Compound, Case, Method, Remark, "Core-level Mo 3d5/2 binding energy (from the Fermi level, calibrated to one measured line) [eV]", Core-level Mo 3d5/2 binding-energy shift (relative to the substrate's own line) [eV]
pristine Mo(110), "surface Mo atom (bonded to 10 Mo, and to 2 C and Ru of the adsorbate; 0.1 Å above the adsorbate-free surface's top heavy atom) beside intact adsorbed (benzene)(1,3-cyclohexadiene)ruthenium, adsorbate coverage of 0.89 per nm²", PBEsol ΔSCF on r2SCAN+rVV10 geometries, "its lab check passed, but had no case like this; partly dissociated, with a bond stretched by over 18%", 227.93, 0.04